Simulation summary

Formula; Space group; Theory; Small-sphere absorption in water over the 400–700 nm range [μm²/μm³]; Small-sphere absorption in water over the 700–1350 nm range [μm²/μm³]
Zr3Ru2Zn; P4/mmm, tetragonal; r2SCAN; 13; 3.6
HfFe4Ga; F-43m, cubic; r2SCAN; 14; 4.8
TiV2Mo3B4; Amm2, orthorhombic; r2SCAN; 11; 4.1
AgGeTe2; Pmn21, orthorhombic; r2SCAN+rVV10; 14; 6.3
LaNiPtGa2; P4/nmm, tetragonal; r2SCAN; 22; 5.7
LuU4O4S5; I4/mmm; r2SCAN; 3.3; 4.4
Ag4ZnGa4; I4/mmm, tetragonal; r2SCAN; 7.7; 1.7
TaRhPt; Imm2, orthorhombic; r2SCAN; 8.8; 4.9
ZrSiAs2; Pm, monoclinic; r2SCAN; 7.4; 2.3
Au2Zn2Al; Cmc21, orthorhombic; r2SCAN; 13; 3.1
LaIrGa; Pnma; r2SCAN; 15; 5.0
PrPdGa; Pnma, orthorhombic; r2SCAN; 22; 5.1
AuGaSb; P-1; r2SCAN; 10; 2.5
full-Heusler Co2ZrGa; Fm-3m, cubic; r2SCAN; 9.6; 5.0
BaYMg2Au4; R-3m, rhombohedral; r2SCAN; 33; 5.6
La2CoP; Amm2, orthorhombic; r2SCAN; 18; 5.7